DFT results

Crystal  Space group  Case  Functional  Energy relative to the P1 order with 75% unlike pairs [meV/atom]
As5P3  P1  P1 order with 42% unlike pairs  r2SCAN+D3(BJ)  -11.69